According to r²SCAN, KCoZrS3 in P21/m (remark: With all its spins parallel, the crystal lies 32 meV per spin above this order in r2SCAN, which is far less than in the model. So its spins don't follow the model, and none of these values can be relied on) has a T<sub>CW</sub> of -337 K.